DFT results

Task: estimate the optB88-vdW//rev-vdW-DF2 result for the reaction Al(CH3CH(CH2)CH3)2(Me-amd)* → Al(CH3CH(CH2)CH3)(Me-amd)* + CH3CH(CH2)CH3* on Al-terminated NiAl(100) (Me-amd: N,N'-dimethylacetamidinate) (remark: this method puts whole depositions too far uphill).
Answer: reaction energy (each species adsorbed separately) -0.88 eV

Q: What does RPBE//rev-vdW-DF2 give for Ti–ligand bond scission on N/Ti-terminated TiN(100) (Ti(cyclo[CCHCHCHCH])* → Ti* + cyclo[CCHCHCHCH]*) (remark: this method puts whole depositions too far uphill)?
A: The reaction energy (each species adsorbed separately) is 2.86 eV.

Q: What does RPBE//rev-vdW-DF2 give for the reaction SiHBr3* → SiHBr2* + Br* on Si-terminated Mo5Si3(110) (remark: not checked against measurements)?
A: The reaction energy (each species adsorbed separately) is -1.84 eV.

Task: estimate the r2SCAN+rVV10//rev-vdW-DF2 result for *ZrF2 + *H → *ZrF + *HF on ZrAl3(110) (D0₂₃, Al-terminated) (remark: this method puts whole depositions too far uphill).
Answer: reaction energy (each species adsorbed separately) 2.20 eV

Task: estimate the rev-vdW-DF2 result for the reaction Al(N(CH3)2)2(iPr-amd)* → Al(N(CH3)2)(iPr-amd)* + N(CH3)2* on Al/Cu-terminated θ-CuAl2(101) (iPr-amd: N,N'-diisopropylacetamidinate) (remark: this method puts whole depositions too far uphill).
Answer: reaction energy (each species adsorbed separately) -0.65 eV

Q: What does optB88-vdW//rev-vdW-DF2 give for the reaction Cu(hfac)(cod)* + O* → Cu(cod)* + CF3C(O)2CHC(CF3)O* on Cu(111) (cod: 1,5-cyclooctadiene, hfac: hexafluoroacetylacetonate) (remark: this method puts whole depositions too far uphill)?
A: The reaction energy (each species adsorbed separately) is -0.08 eV.

Q: What does r2SCAN+rVV10 give for the reaction CH3* + H* → CH4(g) (recombinative desorption) at the two atoms of the upper terrace's last dimer (Si-CH3 and Si-H) on otherwise clean silicon (001) surface with (2×1) terraces separated by rebonded SB steps (in-plane supercell area 4.73 nm²) (remark: not checked against measurements; the steps were kept buckled, though a level form with spins is lower in some methods)?
A: The reaction energy (to the adsorbed products, before desorption) is 1.69 eV.

Task: estimate the rev-vdW-DF2 result for the reaction cyclo[CCCCHCHCH]* → CCHCHCHCC* on Si/Ti-terminated C54-TiSi2(131) (axes a < b < c) (remark: not checked against measurements).
Answer: reaction energy (each species adsorbed separately) -0.16 eV

Task: estimate the HSE06-D3(BJ)//r2SCAN+rVV10 with a ωB97M-V cluster correction result for the reaction O-InEt2* + NH3 → O-InEt(NH2)* + C2H6 (co-reactant's ligand exchange; following O-H* + InEt3 → O-InEt2* + C2H6; the grafted In is bonded to one O and one OH of the surface) on α-cristobalite SiO2(101) with 4.9 single silanols per nm² (1.63 nm² cell) (remark: not checked against measurements).
Answer: reaction energy (from the separated reactants to the separated products) -0.55 eV, reaction energy (from the separated reactants to the adsorbed products, before desorption) -0.80 eV and desorption energy of the gaseous product 0.25 eV

Task: estimate the r2SCAN+rVV10 result for the reaction C3H8(g) → CH(CH3)2* + H* (dissociative adsorption; CH(CH3)2 goes to the In adatom and H to the In rest atom) at an adatom and the nearest rest atom (bare In and bare In) on 2×2 In adatom structure of clean InN(0001) (in-plane supercell area 1.30 nm²) (remark: not checked against measurements).
Answer: reaction energy (from the separated reactants to the product) -0.10 eV

Q: What does rev-vdW-DF2//r2SCAN+rVV10 give for the etch step (*N)SiF3 + CF4(g) → *N(CF3) + SiF4(g) (CF4 breaking the last Si-N back bond; once the site has reacted with 2 HF) on amorphous Si3N4 surface with 4.3 F/nm² and 4.3 NH/nm² (reaction site: Si, initial bonds to F: 1.57, 1.58 and 1.58 Å, to N: 1.67 Å, bond broken: 1.67 Å, cell area: 1.16 nm²) (remark: not checked against measurements; its edge-sharing tetrahedra may be unusually reactive; one patch of a glass that a learned potential made; one site of one small amorphous model; the surface is metastable, as it has a lower form)?
A: The reaction energy (from the separated reactants to the separated products) is -0.61 eV, the reaction energy (from the separated reactants to the adsorbed products, before desorption) is -0.87 eV and the desorption energy of the gaseous product is 0.26 eV.

Q: What does r2SCAN on r2SCAN+rVV10 geometries give for the reaction Si-O + HBr → Si-Br + H-O of one molecule with one Si-O bond in Si36F8O68 model of FSG (SiOF) containing 7 atom % F (single typical site: bond length 1.62 Å, Si under attack with 4 O neighbors, departing O with 2 Si neighbors and a bond angle of 142°) (remark: the same calculation in r2SCAN+rVV10 missed its lab check on reaction energies; the glass is a bond-switching model)?
A: The reaction energy (from the free gas and the empty glass, negative if favourable) is 1.53 eV.

Q: What does rev-vdW-DF2 give for the reaction TiCp2* → Ti(Cp)* + (Cp)* on Si/Ti-terminated Ti5Si3(0001) (remark: this method puts whole depositions too far uphill; the program warned about an electronic state)?
A: The reaction energy (each species adsorbed separately) is -0.21 eV.

Q: What does rev-vdW-DF2 give for the reaction MoO* → Mo* + O* on Si-terminated Mo3Si(110) precovered with 14.8 Si per nm² (1.35 nm² cell) (remark: this method puts whole depositions too far uphill; the surface itself rearranges; an adsorbed state may be short-lived; the layer has a lower arrangement that the search missed)?
A: The reaction energy (each species adsorbed separately) is -0.65 eV.

Q: What does r2SCAN+rVV10//rev-vdW-DF2 give for the elementary step cyclo[CCH2CH2CHCHCHCH2CH]* + O* -> cyclo[CCH2CH2CCHCH2CHCH]* + OH* on the Ir(100) surface (remark: not checked against measurements)?
A: The reaction energy (each species adsorbed separately) is -0.57 eV.

Task: estimate the r2SCAN+rVV10//rev-vdW-DF2 result for the bond-breaking step P(CH3)3* → P(CH3)2* + CH3* on η2-CuAl(001) (b < c < a) terminated in Al/Cu (remark: not checked against measurements).
Answer: reaction energy (each species adsorbed separately) -0.48 eV

Task: estimate the RPBE//r2SCAN+rVV10 result for the reaction C5H5* → C5H4* + H* (ligand's decomposition on a metal; following CpH → C5H5* + H) on bare Al(111) facet (in-plane supercell area 1.10 nm²) (remark: not checked against measurements).
Answer: reaction energy 0.99 eV and reaction energy (to the product, at the best site found) 0.94 eV

Task: estimate the optB88-vdW//rev-vdW-DF2 result for the cleavage of CH3CH2OH* into CH3CH2O* and H* on the (0001) face of ruthenium predosed with 3.1 Me-amd per square nanometre (1.59 nm² cell, Me-amd: N,N'-dimethylacetamidinate) (remark: not checked against measurements).
Answer: reaction energy (each species adsorbed separately) -0.25 eV

Q: What does RPBE//rev-vdW-DF2 give for the reaction Ni(acac)2* → Ni(acac)* + acac* on Al-terminated Ni2Al3(10-11) (acac: acetylacetonate) (remark: this method puts whole depositions too far uphill)?
A: The reaction energy (each species adsorbed separately) is -1.36 eV.

Task: estimate the r2SCAN+rVV10 result for the reaction N2(g) → N2* (addition to dangling bonds; one N atom bonds to each site) at the two atoms of one dimer (bare Si and bare Si) on otherwise H-covered 2×1 surface of 3C-SiC(001) (in-plane supercell area 1.52 nm²) (remark: not checked against measurements).
Answer: reaction energy (from the separated reactants to the product) 0.40 eV

Q: What does r2SCAN on r2SCAN+rVV10 geometries give for the reaction Zn-O + HBr → Zn-Br + H-O of one molecule with one Zn-O bond in non-crystalline InGaZnO4 (lowest value found among bonds of this type) (remark: the same calculation in r2SCAN+rVV10 missed its lab check on reaction energies; a learned potential made the glass; the search is unsure in glasses with a metal; the attacked bond doesn't fully break)?
A: The reaction energy (from the free gas and the empty glass, negative if favourable) is -0.49 eV.

Q: What does RPBE//rev-vdW-DF2 give for Si2H6* → 2 SiH3* on Ni-precovered, Si-terminated NiSi2(111) (15.6 Ni nm⁻²) (slab cell with a surface area of 1.15 nm²) (remark: not checked against measurements; the surface itself rearranges; an adsorbate has partly split)?
A: The reaction energy (each species adsorbed separately) is -0.92 eV.

Q: What does RPBE//r2SCAN+rVV10 give for the ligand transfer F* + Al(CH3)2(OCH3) → OCH3* + AlF(CH3)2, which hands OCH3 to a top Zn atom (originally bonded to 4 F and 1 O) on fluorine-passivated wurtzite ZnO(10-10) with 11.9 fluorine atoms per nm² (1.34 nm² slab cell) (remark: not checked against measurements; other bonds change too; the surface is metastable, as it has a lower form)?
A: The reaction energy (from the separated reactants to the separated products) is -0.44 eV, the reaction energy (from the separated reactants to the adsorbed products, before desorption) is -1.05 eV and the desorption energy of the gaseous product is 0.60 eV.

Task: estimate the RPBE//rev-vdW-DF2 result for the reaction (Cp)* → cyclo[CCHCHCHCH]* + H* on Co/Si-terminated CoSi(100) precovered with 15.4 Si per nm² (1.17 nm² cell) (remark: not checked against measurements; the surface itself rearranges; the layer rearranges into a higher form than its reference, and a lower one may exist).
Answer: reaction energy (each species adsorbed separately) 0.34 eV

Task: estimate the HSE06-D3(BJ)//r2SCAN+rVV10 result for the reaction CH3* + H* → CH4(g) (recombinative desorption) at the two atoms of one dimer (Ge-CH3 and Ge-H) on chlorine-passivated (2×1) reconstruction of the germanium (001) surface, outside the reaction site (in-plane supercell area 2.56 nm²) (remark: not checked against measurements).
Answer: reaction energy (to the separated products) 1.14 eV, reaction energy (to the adsorbed products, before desorption) 0.83 eV and desorption energy of the gaseous product 0.31 eV

Task: estimate the optB88-vdW//rev-vdW-DF2 result for the reaction Si3H8* → SiH3SiH2* + SiH3* on Si-terminated PtSi(011) (axes b < a < c) precovered with 6.3 Cl per nm² (slab cell with a surface area of 1.58 nm²) (remark: not checked against measurements; the surface itself rearranges).
Answer: reaction energy (each species adsorbed separately) 0.15 eV

Task: estimate the r2SCAN on r2SCAN+rVV10 geometries result for the reaction Ga-O + H2 → Ga-H + H-O of one molecule with one Ga-O bond in non-crystalline Ga2O3 (one representative bond, d(Ga–O) = 1.84 Å, forming ∠Ga–O–Ga = 99° and 129°, attacked Ga bound to 5 O, leaving O to 3 Ga) (remark: the same calculation in r2SCAN+rVV10 missed its lab check on reaction energies; a learned potential made the glass; the search is unsure in glasses with a metal; reducing the cations instead may be far more favourable; the attacked bond doesn't fully break).
Answer: reaction energy (from the free gas and the empty glass, negative if favourable) 1.07 eV

Q: What does r2SCAN on r2SCAN+rVV10 geometries give for the reaction P=O + HCl → P(Cl)-OH of one molecule with one P=O bond in borophosphosilicate glass with three B and two P to 14 Si (modelled as Si28B6P4O75) (lowest found in a search over such bonds) (remark: the same calculation in r2SCAN+rVV10 missed its lab check on reaction energies; the glass is a bond-switching model)?
A: The reaction energy (from the free gas and the empty glass, negative if favourable) is 0.54 eV.

Q: What does optB88-vdW//rev-vdW-DF2 give for the reaction Si3H8* + F* → SiH3SiH2SiH2* + HF* on Si-terminated tetragonal WSi2(112) precovered with 14.5 F per nm² (slab cell with a surface area of 1.24 nm²) (remark: not checked against measurements; the surface itself rearranges; the layer rearranges into a lower form than its reference; the layer rearranges into a higher form than its reference, and a lower one may exist; the layer has a lower arrangement that the search missed; may include a further rebuilding of the surface)?
A: The reaction energy (each species adsorbed separately) is 0.12 eV.

Task: estimate the r2SCAN+rVV10//rev-vdW-DF2 result for the surface reaction CH2CHCHCH2_ads → CH2CHCHCH_ads + H_ads on HfN(100), Hf/N termination (remark: not checked against measurements).
Answer: reaction energy (each species adsorbed separately) 0.65 eV

Q: What does r2SCAN+rVV10 give for the reaction Si-O + HBr → Si-Br + H-O of one molecule with one Si-O bond in amorphous silicon oxycarbide with 9% C and no H (modelled as Si42C10O64) (at one 1.67 Å bond picked as typical, with the attacked Si bonded to 3 O and 1 C, and the leaving O to 2 Si at an angle of 131° to the bond) (remark: this method missed its lab check on reaction energies; the glass is a bond-switching model)?
A: The reaction energy (from the free gas and the empty glass, negative if favourable) is 1.08 eV.

Q: What does rev-vdW-DF2 on r2SCAN+rVV10 geometries give for the reaction Nb-O + HF → Nb-F + H-O of one molecule with one Nb-O bond in non-crystalline Nb2O5 (single typical site: bond length 2 Å, Nb under attack with 6 O neighbors, departing O with 2 Nb neighbors and a bond angle of 163°) (remark: the same calculation in r2SCAN+rVV10 missed its lab check on reaction energies; a learned potential made the glass; other bonds change too; the search is unsure in glasses with a metal; the attacked bond doesn't fully break)?
A: The reaction energy (from the free gas and the empty glass, negative if favourable) is -0.67 eV.